Relaxed structures from a DFT study of O on C's site at the quadruple Shockley stacking fault (4,4) on (0001) in SiC (P63mc); 4H polytype

They can include metastable forms, forms that only their symmetry keeps from distorting, and reference structures, such as a clean host or a free molecule. Many lattices were held, and may come from another functional. Learned potentials proposed many of the starting structures, and made any amorphous part.

A periodic cell with the fault and a point defect at one site (143 C, 1 O and 144 Si atoms), relaxed in r2SCAN:
288
Lattice="9.2277 -5.3276 0 0 10.6552 0 0 0 30.1986" pbc="T T T"
Si 7.688 -2.665 0.008
Si 3.074 -0.001 0.008
Si 6.15 -0.001 0.009
Si 9.226 -0.001 0.008
Si 1.536 2.663 0.008
Si 4.612 2.663 0.008
Si 7.688 2.663 0.008
Si 3.074 5.327 0.009
Si 6.15 5.327 0.008
Si 9.226 5.327 0.008
Si 1.537 7.991 0.008
Si 4.612 7.991 0.008
C 7.687 -2.666 1.902
C 3.073 -0.002 1.902
C 6.149 -0.002 1.902
C 9.224 -0.002 1.902
C 1.535 2.662 1.902
C 4.61 2.662 1.902
C 7.686 2.662 1.901
C 3.072 5.326 1.902
C 6.149 5.326 1.901
C 9.224 5.326 1.902
C 1.535 7.99 1.902
C 4.61 7.99 1.902
Si 9.224 -3.554 2.526
Si 4.61 -0.89 2.527
Si 7.687 -0.89 2.527
Si 3.072 1.774 2.526
Si 6.148 1.773 2.526
Si 9.224 1.774 2.526
Si 1.534 4.437 2.527
Si 4.61 4.438 2.526
Si 7.686 4.438 2.526
Si 3.072 7.102 2.527
Si 6.148 7.101 2.526
Si 1.534 9.765 2.526
C 9.222 -3.555 4.414
C 4.607 -0.892 4.414
C 7.685 -0.892 4.414
C 3.07 1.772 4.412
C 6.147 1.772 4.412
C 9.222 1.773 4.412
C 1.532 4.436 4.414
C 4.608 4.437 4.412
C 7.684 4.436 4.413
C 3.07 7.102 4.414
C 6.146 7.1 4.412
C 1.532 9.764 4.414
Si 6.146 -1.78 5.045
Si 9.222 -1.781 5.048
Si 1.532 0.885 5.045
Si 4.607 0.885 5.044
Si 7.685 0.884 5.044
Si 3.07 3.548 5.044
Si 6.145 3.547 5.043
Si 9.222 3.548 5.044
Si 1.532 6.212 5.045
Si 4.608 6.213 5.044
Si 7.683 6.213 5.044
Si 3.068 8.877 5.048
C 6.145 -1.781 6.936
C 9.221 -1.786 6.946
C 1.532 0.884 6.94
C 4.605 0.883 6.936
C 7.684 0.882 6.936
C 3.068 3.546 6.936
C 6.141 3.545 6.934
C 9.219 3.546 6.938
C 1.53 6.211 6.936
C 4.606 6.213 6.936
C 7.681 6.21 6.938
C 3.064 8.879 6.946
Si 9.221 -3.567 7.567
Si 4.609 -0.891 7.563
Si 7.682 -0.894 7.564
Si 3.07 1.772 7.565
Si 6.144 1.767 7.56
Si 9.221 1.769 7.562
Si 1.533 4.436 7.563
Si 4.603 4.437 7.56
Si 7.677 4.432 7.552
Si 3.067 7.099 7.564
Si 6.142 7.1 7.562
Si 1.521 9.768 7.567
C 4.608 -0.892 9.445
C 6.143 1.766 9.444
C 9.22 1.77 9.449
C 1.532 4.436 9.445
C 4.601 4.437 9.444
C 7.668 4.426 9.444
C 6.144 7.099 9.449
C 9.218 -3.576 9.475
C 7.684 -0.896 9.45
C 3.067 1.77 9.453
C 3.067 7.102 9.45
C 1.513 9.771 9.475
Si 9.191 5.306 10.01
Si 7.683 -2.666 10.076
Si 3.074 -0.009 10.077
Si 6.146 -0.006 10.08
Si 9.224 -0.011 10.079
Si 7.674 2.648 10.069
Si 1.53 2.666 10.077
Si 4.613 2.663 10.075
Si 3.068 5.325 10.08
Si 6.131 5.322 10.069
Si 1.533 7.986 10.076
Si 4.603 7.993 10.079
C 3.119 -0.031 11.94
C 1.533 2.715 11.94
C 4.629 2.672 11.95
O 8.994 5.192 11.863
C 4.618 -2.664 11.963
C 7.705 -2.69 11.959
C 6.165 -0.006 11.966
C 7.68 2.658 11.956
C 0.003 5.331 11.963
C 3.078 5.341 11.966
C 6.143 5.322 11.956
C 1.523 8.018 11.959
Si 3.081 -1.777 12.582
Si 6.155 -1.781 12.594
Si 4.61 0.907 12.605
Si 7.695 0.878 12.591
Si 3.091 3.539 12.605
Si 6.147 3.548 12.585
Si 9.203 3.482 12.594
Si 0.002 3.556 12.582
Si 1.535 6.22 12.594
Si 4.609 6.224 12.591
Si 7.618 6.228 12.594
Si 1.96 1.131 12.76
C 7.715 -4.45 14.448
C 0.004 8.905 14.448
C 3.082 -1.769 14.47
C 6.164 -1.774 14.475
C 1.54 0.889 14.532
C 4.641 0.884 14.49
C 7.701 0.893 14.474
C 0.01 3.553 14.471
C 3.086 3.576 14.49
C 6.158 3.555 14.474
C 1.546 6.225 14.475
C 4.624 6.222 14.474
Si 6.162 -3.547 15.093
Si 1.545 -0.882 15.109
Si 4.628 -0.883 15.111
Si 7.699 -0.883 15.106
Si 0.009 1.779 15.109
Si 3.102 1.791 15.093
Si 6.165 1.775 15.113
Si 1.549 4.449 15.111
Si 7.694 4.442 15.106
Si 4.62 4.451 15.113
Si 0.01 7.109 15.093
Si 3.085 7.109 15.106
C 6.167 -3.549 16.989
C 1.548 -0.885 16.998
C 4.623 -0.885 17.002
C 7.7 -0.881 16.998
C 0.008 1.783 16.998
C 3.096 1.787 17.003
C 6.165 1.784 17.003
C 1.546 4.445 17.002
C 4.628 4.447 17.003
C 7.701 4.446 16.995
C 0.011 7.115 16.989
C 3.087 7.108 16.998
Si 7.702 -4.434 17.624
Si 3.086 -1.772 17.626
Si 6.163 -1.771 17.621
Si 1.554 0.897 17.618
Si 4.624 0.895 17.626
Si 7.701 0.896 17.622
Si 0.009 3.558 17.626
Si 3.088 3.556 17.626
Si 6.162 3.558 17.627
Si 1.548 6.222 17.621
Si 4.626 6.221 17.622
Si 0.011 8.886 17.624
C 7.698 -4.436 19.511
C 3.083 -1.772 19.513
C 6.161 -1.773 19.51
C 1.547 0.893 19.509
C 4.624 0.891 19.514
C 7.7 0.893 19.51
C 0.008 3.556 19.513
C 3.084 3.558 19.514
C 6.161 3.557 19.513
C 1.545 6.221 19.51
C 4.623 6.221 19.51
C 0.008 8.884 19.511
Si 4.622 -2.659 20.138
Si 7.698 -2.66 20.138
Si 0.009 0.005 20.137
Si 3.084 0.005 20.138
Si 6.161 0.004 20.138
Si 1.546 2.668 20.138
Si 4.622 2.668 20.139
Si 7.698 2.668 20.139
Si 0.008 5.332 20.138
Si 3.084 5.333 20.138
Si 6.16 5.332 20.139
Si 1.545 7.996 20.138
C 4.62 -2.66 22.026
C 7.696 -2.661 22.026
C 0.006 0.003 22.025
C 3.082 0.003 22.026
C 6.159 0.003 22.026
C 1.544 2.667 22.026
C 4.62 2.667 22.027
C 7.696 2.667 22.026
C 0.006 5.331 22.026
C 3.082 5.332 22.026
C 6.158 5.331 22.026
C 1.544 7.995 22.026
Si 6.157 -3.549 22.653
Si 1.544 -0.885 22.652
Si 4.62 -0.885 22.652
Si 7.696 -0.885 22.652
Si 0.006 1.779 22.652
Si 3.082 1.779 22.653
Si 6.158 1.779 22.652
Si 1.544 4.443 22.652
Si 4.619 4.443 22.652
Si 7.695 4.443 22.652
Si 0.006 7.106 22.653
Si 3.082 7.107 22.652
C 6.155 -3.55 24.54
C 1.542 -0.886 24.54
C 4.618 -0.886 24.54
C 7.694 -0.886 24.54
C 0.004 1.778 24.54
C 3.08 1.778 24.54
C 6.156 1.778 24.54
C 1.542 4.442 24.54
C 4.617 4.442 24.54
C 7.693 4.442 24.54
C 0.004 7.106 24.54
C 3.08 7.106 24.54
Si 7.693 -4.438 25.171
Si 3.079 -1.774 25.171
Si 6.155 -1.774 25.171
Si 1.541 0.89 25.171
Si 4.617 0.89 25.171
Si 7.693 0.89 25.171
Si 0.003 3.554 25.171
Si 3.079 3.554 25.171
Si 6.155 3.554 25.171
Si 1.541 6.217 25.171
Si 4.617 6.218 25.171
Si 0.003 8.881 25.171
C 7.691 -4.439 27.064
C 3.077 -1.775 27.064
C 6.153 -1.775 27.064
C 1.539 0.889 27.064
C 4.615 0.889 27.064
C 7.691 0.889 27.064
C 0.001 3.552 27.064
C 3.077 3.552 27.064
C 6.153 3.552 27.064
C 1.539 6.216 27.064
C 4.615 6.216 27.064
C 0.001 8.88 27.064
Si 6.153 -3.551 27.689
Si 1.539 -0.887 27.688
Si 4.615 -0.887 27.689
Si 7.691 -0.887 27.689
Si 0.001 1.776 27.688
Si 3.077 1.776 27.689
Si 6.153 1.776 27.689
Si 1.539 4.44 27.689
Si 4.615 4.44 27.688
Si 7.691 4.44 27.688
Si 0.001 7.104 27.689
Si 3.077 7.104 27.689
C 6.151 -3.552 29.576
C 9.227 -3.552 29.575
C 4.613 -0.888 29.576
C 7.689 -0.889 29.576
C 3.075 1.775 29.576
C 6.151 1.775 29.576
C 9.227 1.775 29.576
C 1.537 4.439 29.576
C 4.613 4.439 29.576
C 7.689 4.439 29.575
C 3.075 7.103 29.576
C 1.537 9.767 29.575

A periodic cell with the fault and a point defect at one site (143 C, 1 O and 144 Si atoms), relaxed in r2SCAN:
288
Lattice="9.2277 -5.3276 0 0 10.6552 0 0 0 30.1986" pbc="T T T"
Si 7.692 -2.667 0.007
Si 3.078 -0.003 0.007
Si 6.154 -0.003 0.007
Si 1.54 2.661 0.007
Si 4.616 2.661 0.007
Si 7.692 2.661 0.007
Si 0.002 5.325 0.007
Si 3.078 5.324 0.007
Si 6.154 5.325 0.007
Si 1.54 7.988 0.007
Si 4.616 7.988 0.007
Si 0.002 10.652 0.007
C 7.694 -2.668 1.9
C 3.08 -0.004 1.9
C 6.157 -0.004 1.901
C 1.542 2.659 1.9
C 4.618 2.659 1.9
C 7.694 2.66 1.9
C 0.004 5.323 1.9
C 3.08 5.323 1.901
C 6.156 5.323 1.9
C 1.542 7.987 1.9
C 4.618 7.987 1.9
C 0.004 10.651 1.9
Si 4.619 -0.892 2.524
Si 7.695 -0.892 2.525
Si 0.004 1.772 2.525
Si 3.08 1.771 2.524
Si 6.157 1.772 2.525
Si 1.542 4.435 2.525
Si 4.619 4.435 2.525
Si 7.694 4.436 2.525
Si 0.005 7.099 2.524
Si 3.08 7.099 2.524
Si 6.157 7.099 2.524
Si 1.542 9.763 2.524
C 4.621 -0.893 4.41
C 7.697 -0.894 4.413
C 0.006 1.77 4.413
C 3.082 1.77 4.411
C 6.159 1.772 4.413
C 1.544 4.433 4.413
C 4.621 4.434 4.413
C 7.697 4.435 4.413
C 0.006 7.098 4.41
C 3.082 7.097 4.411
C 6.159 7.098 4.411
C 1.545 9.762 4.412
Si 6.159 -1.782 5.043
Si 1.545 0.883 5.042
Si 4.621 0.883 5.043
Si 7.697 0.882 5.043
Si 0.007 3.544 5.047
Si 3.083 3.546 5.043
Si 6.161 3.547 5.047
Si 1.544 6.209 5.043
Si 4.621 6.21 5.043
Si 7.696 6.21 5.044
Si 0.007 8.873 5.042
Si 3.084 8.873 5.041
C 6.161 -1.784 6.934
C 1.549 0.881 6.937
C 4.623 0.883 6.935
C 7.699 0.882 6.935
C 0.008 3.539 6.944
C 3.085 3.545 6.935
C 6.165 3.549 6.944
C 1.545 6.207 6.935
C 4.624 6.209 6.934
C 7.697 6.21 6.939
C 0.01 8.871 6.937
C 3.088 8.871 6.933
Si 4.627 -0.893 7.559
Si 7.696 -0.894 7.562
Si 0.009 1.759 7.565
Si 3.087 1.771 7.561
Si 6.162 1.769 7.563
Si 1.547 4.432 7.563
Si 4.621 4.435 7.562
Si 7.707 4.438 7.566
Si 0.009 7.094 7.561
Si 3.085 7.093 7.558
Si 6.159 7.098 7.564
Si 1.551 9.758 7.551
C 4.629 -0.893 9.442
C 7.697 -0.894 9.444
C 3.086 1.769 9.448
C 6.162 1.772 9.449
C 1.545 4.43 9.449
C 4.622 4.434 9.444
C 0.009 7.096 9.448
C 3.086 7.091 9.442
C 1.561 9.753 9.442
C 0.011 1.751 9.474
C 7.715 4.441 9.474
C 6.162 7.096 9.452
Si 0.037 10.632 10.008
Si 7.699 -2.664 10.075
Si 3.099 -0.01 10.069
Si 6.162 -0.005 10.078
Si 1.547 2.659 10.074
Si 4.626 2.663 10.077
Si 7.696 2.656 10.075
Si 0.005 5.315 10.077
Si 3.084 5.32 10.078
Si 6.156 5.317 10.075
Si 1.556 7.974 10.068
Si 4.615 7.989 10.075
C 7.695 -2.613 11.939
C 6.11 5.296 11.94
O 0.235 10.518 11.864
C 3.087 -0.007 11.955
C 6.15 0.011 11.965
C 9.227 0.001 11.961
C 1.523 2.634 11.958
C 4.611 2.662 11.961
C 7.705 2.688 11.958
C 3.064 5.321 11.964
C 1.549 7.983 11.954
C 4.601 7.996 11.95
Si 6.138 -1.788 12.603
Si 1.612 0.897 12.593
Si 4.62 0.894 12.59
Si 7.694 0.891 12.592
Si 3.074 3.545 12.592
Si 6.148 3.549 12.581
Si -0.001 3.554 12.581
Si 1.534 6.205 12.59
Si 4.615 6.23 12.603
Si 0.027 8.805 12.594
Si 3.083 8.874 12.581
Si 7.283 -4.205 12.75
C 1.515 0.876 14.447
C 9.224 3.575 14.448
C 6.142 -1.755 14.487
C 9.219 -1.777 14.469
C 4.604 0.892 14.473
C 7.683 0.894 14.473
C 3.065 3.552 14.473
C 6.147 3.557 14.469
C 1.528 6.219 14.473
C 4.589 6.21 14.488
C 7.686 6.215 14.528
C 3.07 8.881 14.471
Si 9.22 -3.552 15.107
Si 4.608 -0.879 15.111
Si 7.68 -0.881 15.109
Si 3.068 1.778 15.091
Si 6.143 1.778 15.104
Si 9.22 1.779 15.091
Si 1.529 4.443 15.104
Si 4.601 4.442 15.109
Si 7.684 4.443 15.107
Si 3.064 7.102 15.111
Si 6.127 7.116 15.094
Si 1.534 9.767 15.105
C 9.221 -3.548 16.996
C 4.602 -0.884 17.001
C 7.683 -0.885 17
C 3.062 1.776 16.988
C 6.142 1.778 16.996
C 9.219 1.784 16.987
C 1.529 4.444 16.996
C 4.606 4.441 17
C 7.681 4.44 16.996
C 3.064 7.109 17.001
C 6.133 7.112 17.002
C 1.528 9.771 16.994
Si 6.142 -1.773 17.624
Si 9.22 -1.772 17.624
Si 1.528 0.891 17.622
Si 4.603 0.891 17.62
Si 7.682 0.892 17.619
Si 3.066 3.554 17.62
Si 6.143 3.553 17.624
Si 9.218 3.556 17.622
Si 1.528 6.22 17.62
Si 4.605 6.22 17.624
Si 7.675 6.222 17.617
Si 3.067 8.882 17.625
C 6.145 -1.772 19.512
C 9.221 -1.775 19.511
C 1.531 0.889 19.509
C 4.606 0.891 19.508
C 7.684 0.891 19.508
C 3.068 3.552 19.508
C 6.145 3.554 19.511
C 9.221 3.554 19.509
C 1.529 6.218 19.508
C 4.605 6.217 19.512
C 7.682 6.218 19.507
C 3.068 8.882 19.511
Si 7.683 -2.662 20.136
Si 3.07 0.002 20.137
Si 6.145 0.003 20.136
Si 9.221 0.002 20.136
Si 1.531 2.665 20.137
Si 4.607 2.666 20.136
Si 7.683 2.666 20.137
Si 3.068 5.329 20.136
Si 6.145 5.33 20.136
Si 9.22 5.33 20.135
Si 1.531 7.993 20.137
Si 4.608 7.993 20.137
C 7.685 -2.663 22.025
C 3.071 0.001 22.025
C 6.147 0.002 22.024
C 9.223 0.001 22.024
C 1.533 2.664 22.025
C 4.609 2.665 22.024
C 7.685 2.665 22.025
C 3.07 5.328 22.024
C 6.147 5.329 22.024
C 9.223 5.329 22.023
C 1.533 7.992 22.025
C 4.609 7.993 22.025
Si 9.223 -3.551 22.65
Si 4.61 -0.887 22.651
Si 7.685 -0.887 22.65
Si 3.072 1.777 22.651
Si 6.147 1.777 22.651
Si 9.223 1.777 22.651
Si 1.533 4.44 22.651
Si 4.609 4.441 22.65
Si 7.685 4.441 22.65
Si 3.071 7.104 22.651
Si 6.147 7.104 22.651
Si 1.533 9.768 22.65
C 9.225 -3.552 24.538
C 4.611 -0.888 24.538
C 7.687 -0.888 24.538
C 3.073 1.776 24.538
C 6.149 1.776 24.538
C 9.225 1.776 24.538
C 1.535 4.439 24.538
C 4.611 4.44 24.538
C 7.687 4.439 24.538
C 3.073 7.103 24.538
C 6.149 7.103 24.538
C 1.535 9.767 24.538
Si 6.149 -1.776 25.169
Si 9.225 -1.776 25.169
Si 1.536 0.887 25.169
Si 4.612 0.888 25.169
Si 7.687 0.887 25.169
Si 3.074 3.551 25.169
Si 6.149 3.551 25.169
Si 9.225 3.551 25.169
Si 1.535 6.215 25.169
Si 4.612 6.215 25.169
Si 7.688 6.215 25.169
Si 3.074 8.879 25.169
C 6.152 -1.777 27.063
C 1.538 0.887 27.063
C 4.613 0.886 27.063
C 7.689 0.886 27.062
C -0.001 3.55 27.063
C 3.075 3.55 27.063
C 6.151 3.55 27.063
C 1.538 6.214 27.063
C 4.613 6.214 27.063
C 7.689 6.214 27.062
C -0.001 8.878 27.062
C 3.075 8.878 27.063
Si 4.614 -0.89 27.687
Si 7.69 -0.89 27.687
Si 0 1.774 27.687
Si 3.076 1.774 27.687
Si 6.152 1.774 27.687
Si 1.538 4.438 27.687
Si 4.614 4.438 27.687
Si 7.69 4.438 27.687
Si 0 7.102 27.687
Si 3.076 7.102 27.687
Si 6.152 7.102 27.687
Si 1.538 9.766 27.687
C 4.616 -0.891 29.574
C 7.691 -0.891 29.574
C 0.002 1.773 29.574
C 3.077 1.773 29.574
C 6.154 1.773 29.574
C 1.54 4.437 29.574
C 4.616 4.437 29.574
C 7.691 4.437 29.574
C 0.002 7.101 29.574
C 3.078 7.1 29.574
C 6.154 7.101 29.574
C 1.54 9.764 29.574

A periodic cell with the fault and a point defect at one site (143 C, 1 O and 144 Si atoms), relaxed in r2SCAN:
288
Lattice="9.2277 -5.3276 0 0 10.6552 0 0 0 30.1986" pbc="T T T"
Si 9.218 -5.323 0.007
Si 4.603 -2.658 0.007
Si 7.68 -2.659 0.006
Si 3.066 0.005 0.007
Si 6.141 0.004 0.006
Si 9.217 0.005 0.006
Si 1.528 2.669 0.006
Si 4.603 2.669 0.006
Si 7.68 2.669 0.006
Si 3.066 5.334 0.006
Si 6.142 5.332 0.006
Si 1.528 7.997 0.007
C 9.212 -5.319 1.899
C 4.597 -2.655 1.899
C 7.674 -2.656 1.898
C 3.06 0.008 1.899
C 6.134 0.007 1.898
C 9.211 0.009 1.898
C 1.523 2.673 1.898
C 4.597 2.673 1.898
C 7.674 2.671 1.898
C 3.06 5.339 1.898
C 6.136 5.336 1.898
C 1.522 8.001 1.899
Si 6.135 -3.543 2.523
Si 9.212 -3.543 2.523
Si 1.521 -0.879 2.525
Si 4.595 -0.88 2.527
Si 7.671 -0.878 2.521
Si 3.059 1.784 2.524
Si 6.134 1.784 2.521
Si 9.212 1.785 2.524
Si 4.596 4.45 2.521
Si 7.674 4.448 2.523
Si 1.522 4.45 2.521
Si 3.059 7.115 2.527
C 6.128 -3.539 4.407
C 9.207 -3.539 4.408
C 1.515 -0.875 4.412
C 4.587 -0.877 4.416
C 7.664 -0.873 4.405
C 3.054 1.786 4.411
C 6.128 1.786 4.405
C 9.207 1.789 4.411
C 1.517 4.454 4.405
C 4.588 4.454 4.405
C 7.668 4.45 4.408
C 3.052 7.12 4.416
Si 7.665 -4.426 5.036
Si 6.127 -1.763 5.041
Si 9.204 -1.758 5.032
Si 1.515 0.898 5.045
Si 4.592 0.9 5.044
Si 7.667 0.904 5.038
Si 3.05 3.563 5.038
Si 6.124 3.563 5.032
Si 9.207 3.565 5.044
Si 1.516 6.228 5.044
Si 4.589 6.23 5.041
Si 3.046 -1.759 5.057
C 7.662 -4.424 6.924
C 6.122 -1.76 6.934
C 9.197 -1.749 6.916
C 1.51 0.904 6.939
C 4.589 0.902 6.939
C 7.665 0.91 6.929
C 3.044 3.562 6.93
C 6.113 3.564 6.916
C 9.2 3.567 6.939
C 1.513 6.229 6.939
C 4.584 6.232 6.934
C 3.033 -1.752 6.962
Si 9.2 -3.524 7.535
Si 7.662 -0.865 7.548
Si 7.652 4.449 7.535
Si 4.579 4.452 7.548
Si 6.126 -3.538 7.554
Si 1.484 -0.857 7.606
Si 4.584 -0.872 7.568
Si 3.05 1.788 7.562
Si 6.128 1.796 7.558
Si 9.204 1.792 7.562
Si 1.509 4.45 7.558
Si 3.047 7.121 7.568
C 6.131 -3.54 9.442
C 9.195 -3.484 9.398
C 7.659 -0.853 9.431
C 4.568 4.448 9.431
C 7.615 4.433 9.398
C 4.582 -0.873 9.456
C 1.442 -0.833 9.532
C 3.054 1.784 9.451
C 6.134 1.797 9.451
C 9.21 1.79 9.451
C 1.51 4.444 9.451
C 3.047 7.123 9.456
Si 7.666 -2.62 10.05
Si 6.101 5.325 10.05
Si 9.024 -5.211 10.077
Si 4.595 -2.653 10.074
Si 3.041 0.015 10.095
Si 6.13 0.024 10.071
Si 9.207 0.011 10.071
Si 1.512 2.66 10.068
Si 4.594 2.675 10.071
Si 7.68 2.687 10.067
Si 3.044 5.334 10.071
Si 1.507 8.014 10.095
C 7.677 -2.609 11.931
C 6.098 5.31 11.931
C 4.628 -2.672 11.962
C 3.144 -0.011 11.98
C 6.177 0.025 11.96
C 1.517 2.584 11.973
C 4.628 2.659 11.961
C 7.748 2.721 11.972
C 0.011 5.317 11.961
C 3.067 5.292 11.961
C 1.581 7.937 11.98
Si 7.659 -4.422 12.368
O 0.47 -0.272 12.382
Si 3.108 -1.795 12.599
Si 6.16 -1.761 12.584
Si 9.225 -1.791 12.586
Si 4.658 0.893 12.596
Si 7.721 0.898 12.592
Si 3.082 3.519 12.592
Si 6.163 3.561 12.586
Si 1.555 6.174 12.596
Si 4.605 6.2 12.584
Si 1.686 0.846 12.696
Si 0.11 8.771 12.696
C 7.748 -4.474 14.359
C 3.102 -1.791 14.485
C 6.175 -1.788 14.467
C 1.6 0.882 14.537
C 4.648 0.879 14.486
C 7.717 0.876 14.479
C 0.021 3.536 14.471
C 3.099 3.533 14.479
C 6.175 3.541 14.471
C 1.562 6.19 14.486
C 4.635 6.2 14.467
C 0.036 8.828 14.537
Si 6.199 -3.579 15.054
Si 1.574 -0.909 15.14
Si 4.642 -0.902 15.112
Si 7.712 -0.904 15.102
Si 0.024 1.754 15.083
Si 3.123 1.772 15.143
Si 6.183 1.766 15.112
Si 1.561 4.417 15.112
Si 4.638 4.428 15.102
Si 7.72 4.429 15.082
Si 0.027 7.063 15.143
Si 3.102 7.085 15.112
C 6.185 -3.571 16.968
C 1.566 -0.904 17.019
C 4.638 -0.901 17.003
C 7.712 -0.902 16.996
C 0.019 1.758 16.985
C 3.109 1.766 17.022
C 6.179 1.764 17.004
C 1.561 4.421 17.004
C 4.636 4.426 16.996
C 7.714 4.431 16.985
C 0.024 7.079 17.022
C 3.099 7.088 17.003
Si 7.713 -4.454 17.616
Si 3.102 -1.792 17.634
Si 6.177 -1.796 17.614
Si 1.56 0.877 17.627
Si 4.643 0.875 17.635
Si 7.711 0.87 17.634
Si 0.02 3.534 17.62
Si 3.102 3.542 17.634
Si 6.177 3.542 17.62
Si 1.564 6.196 17.634
Si 4.643 6.203 17.614
Si 0.02 8.865 17.627
C 7.708 -4.451 19.506
C 3.095 -1.788 19.517
C 6.171 -1.791 19.505
C 1.555 0.879 19.513
C 4.635 0.876 19.518
C 7.706 0.874 19.517
C 0.018 3.539 19.509
C 3.096 3.544 19.517
C 6.171 3.542 19.509
C 1.558 6.203 19.518
C 4.636 6.206 19.505
C 0.015 8.868 19.513
Si 4.633 -2.675 20.138
Si 7.707 -2.676 20.136
Si 0.016 -0.01 20.138
Si 3.093 -0.01 20.141
Si 6.169 -0.015 20.141
Si 1.555 2.655 20.14
Si 4.633 2.654 20.14
Si 7.706 2.653 20.14
Si 0.018 5.315 20.14
Si 3.097 5.319 20.141
Si 6.171 5.318 20.136
Si 1.554 7.981 20.141
C 4.626 -2.672 22.025
C 7.702 -2.672 22.024
C 0.011 -0.007 22.025
C 3.087 -0.007 22.027
C 6.163 -0.01 22.027
C 1.55 2.657 22.026
C 4.627 2.657 22.027
C 7.701 2.656 22.026
C 0.012 5.319 22.027
C 3.09 5.322 22.027
C 6.164 5.321 22.024
C 1.549 7.984 22.027
Si 6.163 -3.559 22.652
Si 1.548 -0.894 22.653
Si 4.624 -0.895 22.653
Si 7.701 -0.896 22.653
Si 0.011 1.769 22.652
Si 3.087 1.77 22.653
Si 6.162 1.768 22.653
Si 1.55 4.433 22.653
Si 4.626 4.433 22.653
Si 7.7 4.433 22.652
Si 0.01 7.096 22.653
Si 3.087 7.097 22.653
C 6.157 -3.555 24.538
C 1.542 -0.891 24.539
C 4.618 -0.892 24.539
C 7.695 -0.892 24.539
C 0.005 1.772 24.539
C 3.081 1.772 24.539
C 6.157 1.772 24.539
C 1.544 4.436 24.539
C 4.619 4.436 24.539
C 7.695 4.436 24.539
C 0.005 7.1 24.539
C 3.081 7.1 24.539
Si 7.694 -4.443 25.17
Si 3.079 -1.779 25.17
Si 6.156 -1.779 25.17
Si 1.542 0.885 25.17
Si 4.618 0.885 25.17
Si 7.694 0.884 25.17
Si 0.004 3.549 25.17
Si 3.08 3.549 25.171
Si 6.156 3.548 25.17
Si 1.542 6.213 25.17
Si 4.618 6.213 25.17
Si 0.004 8.876 25.17
C 7.687 -4.439 27.063
C 3.073 -1.775 27.062
C 6.15 -1.775 27.062
C 9.226 -1.776 27.062
C 1.536 0.888 27.062
C 4.612 0.888 27.062
C 7.688 0.888 27.062
C 3.074 3.552 27.062
C 6.15 3.552 27.062
C 9.225 3.552 27.062
C 1.536 6.216 27.062
C 4.612 6.216 27.062
Si 6.148 -3.551 27.688
Si 9.225 -3.551 27.687
Si 1.535 -0.887 27.687
Si 4.61 -0.887 27.687
Si 7.687 -0.887 27.687
Si 3.073 1.777 27.687
Si 6.149 1.777 27.687
Si 9.225 1.777 27.687
Si 1.535 4.441 27.687
Si 4.611 4.441 27.687
Si 7.687 4.441 27.687
Si 3.073 7.105 27.687
C 6.143 -3.547 29.573
C 9.219 -3.547 29.573
C 1.529 -0.884 29.573
C 4.604 -0.884 29.573
C 7.68 -0.884 29.573
C 3.067 1.78 29.573
C 6.143 1.78 29.573
C 9.219 1.781 29.573
C 1.529 4.444 29.573
C 4.605 4.444 29.573
C 7.681 4.444 29.573
C 3.067 7.108 29.573
